PET-OMAD-S (machine-learned potential) gives Al1 Ga1 Re2 Si2 [#119] an average volume per atom of 13 A^3/atom.

N12 gives Co1 Ni1 O6 Sc2 [#14] (remark: doubtful: it includes the strain energy of another functional's geometry) a formation energy of -2.1 eV atom⁻¹.